1. intermediate in the aqueous cleavage of the Si-Br bond of Si(SiH3)3-Br (a cluster model of silicon after a halogen's etch) by HF2⁻, 1 further explicit water, etchant at 1 mol/L, associative path; at this point: adduct: ωB97M-V/SMD//B3LYP-D4 Wiberg bond index of the Si–Br bond to the leaving group 0.31, IAO partial charge of the central Si 0.39 e, intrinsic atomic orbital (IAO) charge of the departing bromine -0.66 e, WBI of the newly formed Si–F bond 0.41
2. intermediate in the aqueous cleavage of the Si-Br bond of Si(SiH3)3-Br (a cluster model of silicon after a halogen's etch) by water, 6 further explicit waters, in pure water, associative path; at this point: adduct: ωB97M-V/SMD//B3LYP-D4 Wiberg bond index of the Si–Br bond to the leaving group 0.25, IAO partial charge of the central Si 0.35 e, intrinsic atomic orbital (IAO) charge of the departing bromine -0.69 e, WBI of the newly formed Si–O bond 0.49